Computed values

Calculations on Ga2VTi3C2 [P3m1] with r2SCAN yield a states at the Fermi level per eV per atom of its element (Ti 3d) of 0.60, a states at the Fermi level per eV per atom of its element (V 3d) of 1.25, a states at the Fermi level per eV per atom of its element (Ga 4s) of 0.016, a states at the Fermi level per eV per atom of its element (Ga 4p) of 0.11 and a states at the Fermi level per eV per atom of its element (C 2p) of 0.022. Calculations on GeSbS [C2/m] with r2SCAN+rVV10 yield a states at the Fermi level per eV per atom of its element (Ge 4s) of 0.006, a states at the Fermi level per eV per atom of its element (Ge 4p) of 0.042, a states at the Fermi level per eV per atom of its element (Sb 5s) of 0.031, a states at the Fermi level per eV per atom of its element (Sb 5p) of 0.33 and a states at the Fermi level per eV per atom of its element (S 3p) of 0.086. Calculations on Ir2MnY2 [Immm] with r2SCAN yield a states at the Fermi level per eV per atom of its element (Y 4d) of 0.65, a states at the Fermi level per eV per atom of its element (Mn 3d) of 0.41 and a states at the Fermi level per eV per atom of its element (Ir 5d) of 0.37. With r2SCAN, we obtain for Zn2Au2AgSc [P-3m1] a states at the Fermi level per eV per atom of its element (Sc 3d) of 0.97, a states at the Fermi level per eV per atom of its element (Ag 4d) of 0.051, a states at the Fermi level per eV per atom of its element (Au 5d) of 0.067 and a states at the Fermi level per eV per atom of its element (Zn 3d) of 0.007. Calculations on AuPt3La2Sb4 [P-4m2] with r2SCAN yield a states at the Fermi level per eV per atom of its element (La 5d) of 0.31, a states at the Fermi level per eV per atom of its element (La 4f) of 0.11, a states at the Fermi level per eV per atom of its element (Pt 5d) of 0.17, a states at the Fermi level per eV per atom of its element (Au 5d) of 0.071, a states at the Fermi level per eV per atom of its element (Sb 5s) of 0.028 and a states at the Fermi level per eV per atom of its element (Sb 5p) of 0.23. Calculations on Zn2IrCa3 [Pnma] with r2SCAN yield a states at the Fermi level per eV per atom of its element (Ca 3d) of 0.46, a states at the Fermi level per eV per atom of its element (Ir 5d) of 0.36 and a states at the Fermi level per eV per atom of its element (Zn 3d) of 0.008. With r2SCAN, we obtain for Pd4Mn3Ge [I4/mmm] a states at the Fermi level per eV per atom of its element (Mn 3d) of 0.17, a states at the Fermi level per eV per atom of its element (Pd 4d) of 0.20, a states at the Fermi level per eV per atom of its element (Ge 4s) of 0.036 and a states at the Fermi level per eV per atom of its element (Ge 4p) of 0.61. Calculations on PtSr3Ba [Pmn21] with r2SCAN+rVV10 yield a states at the Fermi level per eV per atom of its element (Ba 5d) of 0.85, a states at the Fermi level per eV per atom of its element (Sr 4d) of 0.45 and a states at the Fermi level per eV per atom of its element (Pt 5d) of 0.042. Calculations on CuZn2 [Cmcm] with r2SCAN yield a states at the Fermi level per eV per atom of its element (Cu 3d) of 0.069 and a states at the Fermi level per eV per atom of its element (Zn 3d) of 0.007. With r2SCAN, we obtain for V4Cu3S8 [Cm] a states at the Fermi level per eV per atom of its element (Cu 3d) of 0.098, a states at the Fermi level per eV per atom of its element (V 3d) of 0.52 and a states at the Fermi level per eV per atom of its element (S 3p) of 0.090. With r2SCAN, we obtain for In5Au3Ca2 [Cmc21] a states at the Fermi level per eV per atom of its element (Ca 3d) of 0.39, a states at the Fermi level per eV per atom of its element (Au 5d) of 0.073, a states at the Fermi level per eV per atom of its element (In 5s) of 0.073 and a states at the Fermi level per eV per atom of its element (In 5p) of 0.44. Calculations on Na4AuPu3S8 [C2/m] with r2SCAN yield a states at the Fermi level per eV per atom of its element (Au 5d) of 0.59, a states at the Fermi level per eV per atom of its element (Pu 6d) of 0.070, a states at the Fermi level per eV per atom of its element (Pu 5f) of 1.03 and a states at the Fermi level per eV per atom of its element (S 3p) of 0.20. With r2SCAN, we obtain for ordered NiAs0.5P0.5 [P21/c] a states at the Fermi level per eV per atom of its element (Ni 3d) of 0.39, a states at the Fermi level per eV per atom of its element (As 4s) of 0.051, a states at the Fermi level per eV per atom of its element (As 4p) of 0.25 and a states at the Fermi level per eV per atom of its element (P 3p) of 0.24. With r2SCAN, we obtain for TaTiC2 [P4/mmm] a states at the Fermi level per eV per atom of its element (Ti 3d) of 0.47, a states at the Fermi level per eV per atom of its element (Ta 5d) of 0.35 and a states at the Fermi level per eV per atom of its element (C 2p) of 0.14. With r2SCAN, we obtain for BiAu8Sr3 [R3m] a states at the Fermi level per eV per atom of its element (Sr 4d) of 0.33, a states at the Fermi level per eV per atom of its element (Au 5d) of 0.083, a states at the Fermi level per eV per atom of its element (Bi 6s) of 0.027 and a states at the Fermi level per eV per atom of its element (Bi 6p) of 0.49. Calculations on Sn3Ni4MgSr2 [P-4m2] with r2SCAN yield a states at the Fermi level per eV per atom of its element (Sr 4d) of 0.51, a states at the Fermi level per eV per atom of its element (Ni 3d) of 0.69, a states at the Fermi level per eV per atom of its element (Sn 5s) of 0.042 and a states at the Fermi level per eV per atom of its element (Sn 5p) of 0.64. Calculations on GaNi2La2 [C2/c] with r2SCAN yield a states at the Fermi level per eV per atom of its element (La 5d) of 0.71, a states at the Fermi level per eV per atom of its element (La 4f) of 0.091, a states at the Fermi level per eV per atom of its element (Ni 3d) of 0.46, a states at the Fermi level per eV per atom of its element (Ga 4s) of 0.035 and a states at the Fermi level per eV per atom of its element (Ga 4p) of 0.53. Calculations on MnSiTe3 [R-3] with r2SCAN+rVV10 yield a states at the Fermi level per eV per atom of its element (Mn 3d) of 0.29, a states at the Fermi level per eV per atom of its element (Si 3p) of 0.062, a states at the Fermi level per eV per atom of its element (Te 5s) of 0.007 and a states at the Fermi level per eV per atom of its element (Te 5p) of 0.48. Calculations on Co5Si [Cmmm] with r2SCAN yield a states at the Fermi level per eV per atom of its element (Co 3d) of 0.73 and a states at the Fermi level per eV per atom of its element (Si 3p) of 0.19. With r2SCAN, we obtain for RhVNb6 [Pm-3] a states at the Fermi level per eV per atom of its element (Nb 4d) of 0.88, a states at the Fermi level per eV per atom of its element (V 3d) of 1.38 and a states at the Fermi level per eV per atom of its element (Rh 4d) of 0.36. With r2SCAN, we obtain for SnRh3Ti2 [P-3m1] a states at the Fermi level per eV per atom of its element (Ti 3d) of 0.91, a states at the Fermi level per eV per atom of its element (Rh 4d) of 0.61, a states at the Fermi level per eV per atom of its element (Sn 5s) of 0.032 and a states at the Fermi level per eV per atom of its element (Sn 5p) of 0.31. Calculations on Ba2Mo2N5 [C2/m] with r2SCAN yield a states at the Fermi level per eV per atom of its element (Ba 5d) of 0.019, a states at the Fermi level per eV per atom of its element (Mo 4d) of 0.36 and a states at the Fermi level per eV per atom of its element (N 2p) of 0.045. Calculations on SnNi2Se3 [R-3m] with r2SCAN+rVV10 yield a states at the Fermi level per eV per atom of its element (Ni 3d) of 0.46, a states at the Fermi level per eV per atom of its element (Sn 5s) of 0.037, a states at the Fermi level per eV per atom of its element (Sn 5p) of 0.50 and a states at the Fermi level per eV per atom of its element (Se 4p) of 0.29. With r2SCAN, we obtain for Cu2Pd5Sr2Sb [P4/mbm] a states at the Fermi level per eV per atom of its element (Sr 4d) of 0.10, a states at the Fermi level per eV per atom of its element (Pd 4d) of 0.13, a states at the Fermi level per eV per atom of its element (Cu 3d) of 0.048, a states at the Fermi level per eV per atom of its element (Sb 5s) of 0.049 and a states at the Fermi level per eV per atom of its element (Sb 5p) of 0.42.